Calculated properties

With LDA + Kubo-Greenwood on PBEsol geometries, we obtain for carbon atoms inserted at random interstitial positions in Nb (Im-3m) (mean over directions with stationary atoms, 6.0 defects for every 100 sites of the host lattice) (remark: not checked against measurements) a residual electrical resistivity of 27.8 micro-ohm cm and a ratio of residual resistivity ρ0 to defect content of 4.6 μΩ cm per % of sites.

Calculations on zirconium incorporated on the aluminum sublattice adjacent to hafnium incorporated on the aluminum sublattice in alpha-Al2O3 (defect charge -1, electron spin 1/2, point symmetry ~C1) with r2SCAN on HSE06 geometries yield a N↑ − N↓ summed over all Al atoms of 0.03 electrons, a N↑ − N↓ summed over all Hf atoms of 0.27 electrons, a N↑ − N↓ summed over all O atoms of 0.31 electrons and a N↑ − N↓ summed over all Zr atoms of 0.38 electrons.

Calculations on diffusion of H along the Σ9 (114)[1-10] symmetric tilt grain boundary of fcc Ir with RPBE (remark: the same calculation in r2SCAN missed its lab check) yield a substitutional H energy relative to the most stable H site there of 0.79 eV and a relative stability of the H interstitial (energy above the lowest-energy H state there) of 0.00 eV.

With r2SCAN+rVV10, we obtain for the reaction N-H* + Ge(OMe)4 → N-Ge(OMe)3* + MeOH (first ligand exchange) on β-Si3N4(0001) with 6.0 NH2 and 6.0 NH per nm² (1.50 nm² cell) (remark: not checked against measurements) an adsorption energy prior to reaction (negative values indicate binding) of -0.90 eV, an E_rxn (non-interacting reactants to non-interacting products) of -0.40 eV, an overall reaction energy at the most favourable site found (isolated reactants → isolated products) of -0.48 eV, an energy of the adsorbed products relative to the separated reactants, prior to desorption of -0.77 eV and an energy cost of releasing the product molecule from the surface into the gas phase of 0.37 eV.

With PBEsol with spin-orbit coupling, we obtain for a single CuInP2S6-type layer of CuLaP2S6 (relaxed from polar initial geometry, dipole pointing downward) (remark: not checked against measurements; another form is lower than the polar one) a valence band edge Ev at the zone centre relative to the vacuum above the top surface of -6.074 eV and a conduction band minimum at K relative to the top vacuum level of -4.145 eV.

With PBEsol on HSE06 geometries, we obtain for substitutional palladium in diamond (C) (charge -1, spin 3/2, about Td symmetry, nucleus: C with 3 C at 1.49 Å and 1 Pd at 1.87 Å, 1.87 Å from the atom with the most spin, mean of 4 alike) a carbon-13 contact hyperfine coupling of 6.36 MHz, an axial component b of the carbon-13 hyperfine tensor (A∥ = a + 2b) of 12.0 MHz and a spin-up minus spin-down electron count in the atom's Voronoi cell of 0.306 electrons.

Calculations on an intermediate of the gas-phase oxidative addition Rh(MeCp) + SiHCl3 → RhH(SiCl3)(MeCp) (triplet spin state, new bonds formed and old bonds not yet broken) with r2SCAN-D4//ωB97X-D3(BJ) (remark: not checked against measurements) yield a ΔH(298 K) relative to separated reactants of -182.1 kJ/mol.

Calculations on a missing arsenic atom adjacent to selenium incorporated on the arsenic sublattice in cubic GaAs (total magnetization (μB): 1 for q = -1, 0 for q = -2, metastable minimum for q = -1) with DD-r2SCAN (remark: one charge is never the lowest (negative U); the same atoms are lower as another defect; it has rearranged away from the named sites; such values missed their lab check) yield a full width at half maximum of the emission band at 0 K for electron capture at charge -1 of 0.14 eV and a PL band width W(0 K) for hole capture by the -2 state of 0.09 eV.

Calculations on zirconium incorporated on the lanthanum sublattice adjacent to nitrogen incorporated on the oxygen sublattice in hexagonal La2O3 (P-3m1) (charge +3, at a 4-fold site of O, C1 symmetry, local vibrational mode: the only one found about its light atoms, mainly a stretch of O-N) with DFT-r2SCAN (remark: its lab check passed, but had no case like this) yield a harmonic vibrational frequency of 1076 1/cm, a localised-mode wavenumber in the harmonic approximation for ¹⁵N rather than ¹⁴N on the defect's N site of 1056 1/cm and an ω_harm (¹⁶O→¹⁸O, one O at 1.37 Å from defect N) of 1048 1/cm.

Calculations on an In atom (bonded to 6 O; 2.96 Å from the defect) at interstitial H (charge -1; as a hydroxyl; nearest metals Zn at 2.2 Å, Zn at 2.4 Å, Zn at 2.5 Å, In at 3.0 Å and In at 3.1 Å) in amorphous In-Ga-Zn-O (In:Ga:Zn = 3:2:1) with LAK on r2SCAN geometries (remark: such values missed their lab check, which had only other elements; a learned potential made the glass; the structure isn't a minimum in HSE06; it may ionize in a larger cell; metals trap two of the electrons, and in HSE06 such forms are almost never as stable as charge +1; the sign means little, as η is near 1) yield a ¹¹⁵In quadrupolar coupling constant C_Q of 217 MHz.

With DFT-r2SCAN, we obtain for an O atom (neighbours Ga at 1.87 Å (which has 6 O), In at 2.08 Å (6 O), In at 2.12 Å (5 O); 3.84 Å from the defect) at an O vacancy (charge +2; the missing O was bonded to 2 In and 2 Zn; nearest metals In at 1.8 Å, Zn at 2.0 Å, Zn at 2.3 Å, In at 3.0 Å and Ga at 3.3 Å) in amorphous In-Ga-Zn-O (In:Ga:Zn = 2:3:1) (remark: not checked against measurements; a learned potential made the glass; without the cell's charged background, about 0.2 eV higher per unit of positive charge; with the core hole its sign may differ) an initial-state O 1s binding energy relative to the average for oxygen in the defect-free film of -0.66 eV and a defect-induced initial-state shift in the O 1s binding energy of the same atom of -0.65 eV.

Calculations on an In atom (neighbours O at 2.10, 2.15, 2.26 and 2.49 Å; H at 2.44 Å; nearest metal Zn at 2.72 Å; 2.27 Å from the defect) with the most spin in its sphere at an O vacancy holding one H (charge 0; as H on metal; the missing O was bonded to 1 In, 1 Ga and 1 Zn; nearest metals Ga at 1.7 Å, Zn at 2.2 Å, In at 2.3 Å, Ga at 2.8 Å and Ga at 3.3 Å) in amorphous InGaZnO4 with a low mass density of 5.53 g cm⁻³ with HSE06 on r2SCAN geometries (remark: not checked against measurements; a learned potential made the glass; it may ionize in a larger cell; this method's Ga and In couplings were 30 to 70% too small in two measured radicals; the isotropic part lacks core polarization; this form is never the stable one in HSE06) yield an isotropic hyperfine constant A_iso of ¹¹⁵In of 7664 MHz, a ¹¹⁵In hyperfine coupling tensor principal component (smallest in magnitude) of 7604 MHz, a principal value of A(¹¹⁵In) with the second-largest magnitude of 7608 MHz and a ¹¹⁵In HFCC (largest-magnitude principal component) of 7780 MHz.